Computed values

We ran r²SCAN with spin–orbit coupling on electrons in aluminium thiophosphate (space group I222) and found that its maximum power factor divided by relaxation time at room temperature is 5.0 ×10¹⁰ W/(m K² s), its maximum power factor divided by relaxation time at 600 K is 13 ×10¹⁰ W/(m K² s) and its maximum power factor divided by relaxation time at 900 K is 23 ×10¹⁰ W/(m K² s).
When holes in gamma-silver monoiodide is calculated with r²SCAN with spin–orbit coupling, the maximum power factor divided by relaxation time at room temperature is 6.8 ×10¹⁰ W/(m K² s), the maximum power factor divided by relaxation time at 600 K is 19 ×10¹⁰ W/(m K² s) and the maximum power factor divided by relaxation time at 900 K is 37 ×10¹⁰ W/(m K² s).